DFT results

a-SiO2 (4.1 OH/nm²), band of the umbrella of CH3 bonded to C (mixed with the bend of CH bonded to two C and Ru; C-C stretch of CH bonded to two C and Ru; one mode per cell) at the reacting site before the step O-H* + O-Ru(EtCp)* → (O)2Ru* + EtCpH (earlier: Ru(EtCp)(dmpd) binds at O-H and loses dmpd as Hdmpd; dmpd = 2,4-dimethylpentadienyl), cell area 1.5 nm² / rev-vdW-DF2 (remark: such values missed their lab check in r2SCAN+rVV10; one small patch, and a learned potential made the glass) / harmonic normal-mode frequency 1354 cm⁻¹